Calculated properties

nickel monosilicide in Pnma, unsupported nanowire of diameter 1.5 nm with its axis along [100], made, 76 atoms per repeat, as Ni38Si38 | RPBE on rescaled r²SCAN geometries (remark: not checked against measurements) | energy per atom relative to the bulk crystal at 0 K 0.298 eV/atom | (E − E_bulk)/A at 0 K (A the nominal surface area) 1.46 J/m^2
Ag6/4H-SiC(0001):H (one H on each top-layer Si), unreacted with the surface | r²SCAN+rVV10 (remark: this method missed its lab check; a larger cell may hold a lower, longer shape) | energy of the heaped or upright form less the flat-lying form -0.03 eV